DFT results

MACE-MPA-0 (machine-learned potential) run on Bi2Pb2O7 in #227 finished: longitudinal speed of sound in a polycrystal = 4.299 km/s, transverse speed of sound in a polycrystal = 2.284 km/s, elastic Debye temperature = 299.6 K